Calculations on a gallium substitutional on indium (Ga_In) in bixbyite diindium trioxide in Ia-3 (in its lowest form at each charge) with HSE (remark: the supercell may bias an open shell's anisotropy; not checked against measurements) yield a change in defect formation energy at -1.5% volumetric strain under hydrostatic deformation, charge state +1, Fermi level at the VBM of -105 meV, a change in defect formation energy at +1.5% volumetric strain under hydrostatic deformation, charge state +1, Fermi level at the VBM of 96 meV, a change in defect formation energy at -2% biaxial strain in the (001) plane, most favorable orientation, charge state +1, Fermi level at the VBM of -223 meV, a change in defect formation energy at +2% biaxial strain in the (001) plane, most favorable orientation, charge state +1, Fermi level at the VBM of 83 meV, a formation energy at -1% strain under [110] uniaxial stress relative to the unstrained crystal, charge state +1, energetically most favourable orientation, Fermi level at the valence band maximum of -43 meV and a formation energy at +1% strain under [110] uniaxial stress relative to the unstrained crystal, charge state +1, energetically most favourable orientation, Fermi level at the valence band maximum of 9 meV.
With GGA-PBEsol, we obtain for the band of the umbrella of CH3 bonded to Si (one mode per cell) at the reacting site after the step SiH3CH3(g) → SiH3* + CH3* (at the two atoms of one dimer (bare Si and bare Ge)) on otherwise H-covered Si(001)-2×1 (2.4 nm² cell) (remark: not checked against measurements; the product may have lower forms; rough, from few k-points) an in-plane infrared intensity Ix + Iy per cell of 0.4 km/mol.
With HSE, we obtain for Cd on Nb's site in B-Nb2O5 in C2/c a Cd–O nearest-neighbour bond length for charge -3 of 2.13 Å and a Cd off-site displacement, q = -3 of 0.08 Å.
Calculations on a vacancy on the oxygen sublattice next to a nitrogen substitutional on oxygen (V_O–N_O) in monoclinic hafnium(IV) oxide (on the O site with 4 Hf neighbours at a mean 2.20 Å and the O site with 3 Hf neighbours at a mean 2.08 Å, net spin 1 μB at charge +2 and 0 μB at charge +1, in a metastable form at charge +2) with HISS (remark: one charge is never the lowest (negative U); the host also self-traps holes; such values missed their lab check) yield an Eem for hole capture at q = +1 (vertical, if radiative) of 0.11 eV and a vertical optical transition energy for hole ionization at q = +2 of 2.81 eV.
Calculations on O_i point defect near the interface of a-HfO2 on a-InGa3Zn2O8 (0.7 Å into the amorphous HfO2 from interface 1, bonded to 2 O at charge +2, bonded to 2 Hf + 2 Zn at charge -2, Fermi level at the VBM of amorphous InGa3Zn2O8, against O2 molecules) with HISS (remark: one site in one model; not converged with the cell's size; not checked against measurements) yield a defect formation energy in charge state +2 of -2.85 eV and a defect formation energy in charge state +1 of -1.20 eV.
Calculations on the reaction Cu(vtms)* → Cu* + vtms* on Al/Cu-terminated θ-CuAl2(101) (vtms: vinyltrimethylsilane, SiC5H12) with harmonic transition-state theory on optB88-vdW//rev-vdW-DF2 (remark: the same calculation in rev-vdW-DF2 missed its lab check on barriers; the saddle has no imaginary mode on a rigid slab) yield a log10(k1/s⁻¹), forward step, T = 200 °C of 9.2, a log10(k1/s⁻¹), forward step, T = 300 °C of 9.8, a log10(k1/s⁻¹), forward step, T = 400 °C of 10.1 and a log10 of the reverse reaction rate per site in s⁻¹ at unit coverages and 300 °C of 8.4.
With r²SCAN, we obtain for a Ga atom (neighbours O at 1.86, 1.89, 1.91, 1.91 and 2.28 Å; nearest metal Zn at 2.99 Å; 2.0 Å from the defect) at an O vacancy (charge +2; the missing O was bonded to 2 Ga and 1 Zn; nearest metals Zn at 1.8 Å, Ga at 2.0 Å, Ga at 2.4 Å, Ga at 3.0 Å and Zn at 3.2 Å) in a-GaZnO (Ga:Zn = 1:1) (remark: such values missed their lab check; a learned potential made the glass) a ⁷¹Ga NMR quadrupolar coupling parameter C_Q of -20.8 MHz and a ηQ of 0.32.
Calculations on an O atom (bonded to C, and to Ti of the surface) of intact adsorbed Mo(CO)6 on bare C54-TiSi2(001) (coverage 0.64 per nm²) with RPBE ΔSCF on r2SCAN+rVV10 geometries (remark: its lab check passed, but had no case like this; the thin slab distorts; the surface is metastable, as it has a lower form; at best metastable, as a reacted form is lower) yield an O 1s core-level binding energy (CLBE, Fermi-level reference, aligned to one measured peak) of 532.29 eV.